Computed values

We ran AM05 on MgHg₃S₄ in R3m (ε_biax = +2.4% in the (0001) plane, all other strains zero) and found that its E(ε) − E(0) is 10.92 meV per atom and its ⟨σ∥⟩ (tension positive) is 2.869 GPa.